| Crystal | Case | Method | DOS near EF (about ±0.2 eV) [states/eV per atom] |
|---|---|---|---|
| CoAl5 | (001) film, about 13 Å thick ({111} on the underlying cubic axes) | PBEsol | 0.539 |